Q: What does HSE06 give for tetragonal KCaReO₅ (space group P4/nmm, no. 129)?
A: The computed lowest direct bandgap is 3.32 eV.

Q: What does HSE06 give for Mg3Si4O10F2 (space group Cc)?
A: The computed lowest direct bandgap is 7.47 eV.